DFT results

At the CCSD(T)//PBE0-D3(BJ) level, the gas-phase reaction GeMe3(tBu) → GeMe3 + tBu shows a bond dissociation enthalpy, ΔH_298 of 312.1 kJ/mol.